Computed values

Ba3Ga4O9(100) (space group P-1) by DFT (r2SCAN) => surface energy 0.69 J/m²
CaGe4O9(20-1) (space group C2) by DFT (r2SCAN) => surface energy 1.27 J/m²
TcFe12 (space group R-3), (02-21) surface by DFT (r2SCAN) => surface energy 2.70 J/m²
Mg16Hf7MoO32 (space group C2/m), (11-2) surface by DFT (r2SCAN) => surface energy 1.05 J/m²
aluminum diboride(0001) (space group P6/mmm) by DFT (r2SCAN) => surface energy 1.04 J/m²
Hf2Ta2Al3 (space group P6/mmm), (21-30) surface by DFT (r2SCAN) => surface energy 2.27 J/m²
NaLa(CO3)2(001) (space group Pmc21) by DFT (r2SCAN) => surface energy 0.60 J/m²
Ni2V4O9(11-2) (space group Cc) by r2SCAN+rVV10 => surface energy 1.56 J/m²
RbLuSe2 (space group R-3m), (10-11) surface by DFT (r2SCAN) => surface energy 0.48 J/m²
Ca4Ti4O11(11-2) (space group P1) by DFT (r2SCAN) => surface energy 1.17 J/m²
LiMgPdAl(111) (space group F-43m) by DFT (r2SCAN) => surface energy 1.01 J/m²
cubic ruthenium tetroxide(311) by r2SCAN+rVV10 => surface energy 0.19 J/m²
LaCrTeO6(10-10) (space group P-31c) by r2SCAN+U => surface energy 1.29 J/m²
Al2(CN2)3 (space group R-3c), (10-10) surface by r2SCAN+rVV10 => surface energy 0.83 J/m²
BaHfSe3(011) (space group P-1) by r2SCAN+rVV10 => surface energy 0.35 J/m²
NaCuTe(11-24) (space group P63/mmc) by DFT (r2SCAN) => surface energy 0.40 J/m²
ScHf3Si4 (space group Pmm2), (100) surface by DFT (r2SCAN) => surface energy 1.79 J/m²
Hg8Zn7BeS16 (space group P1), (011) surface by DFT (r2SCAN) => surface energy 0.37 J/m²
Ti2Cr3Si(11-20) (space group P63/mmc), spin-unpolarized by DFT (r2SCAN) => surface energy 2.73 J/m²
Ag4SnSe5(010) (space group P-1) by r2SCAN+rVV10 => surface energy 0.39 J/m²
C4P2F12 (space group P-1), (021) surface by r2SCAN+rVV10 => surface energy 0.10 J/m²
BiIn3Te4 (space group I4/mmm), (101) surface by r2SCAN+rVV10 => surface energy 0.41 J/m²
Ti2CuGa (space group P4/mmm), (111) surface by DFT (r2SCAN) => surface energy 1.81 J/m²
ZrIn(101) (space group P4/mmm) by r2SCAN+rVV10 => surface energy 1.56 J/m²
SbTe(10-15) (space group P-3m1) by r2SCAN+D4 => surface energy 0.36 J/m²
Sc3Ir4Al(010) (space group Pmmm) by DFT (r2SCAN) => surface energy 2.15 J/m²
Rb3K3Zn4Sn3Se13 (space group R3m), (01-12) surface by r2SCAN+rVV10 (remark: may be polar) => surface energy 0.31 J/m²
TmCuPb(10-12) (space group P63mc), alternative termination by DFT (r2SCAN) => surface energy 1.18 J/m²
RuBe2Zn(001) (space group P4/mmm) by DFT (r2SCAN) => surface energy 2.20 J/m²
CaSnTeO6(0001) (space group P312) by DFT (r2SCAN) => surface energy 0.89 J/m²
Er3GaS6(110) (space group Cmc21) by DFT (r2SCAN) => surface energy 0.63 J/m²
SrInGeH(11-20) (space group P3m1) by DFT (r2SCAN) => surface energy 0.78 J/m²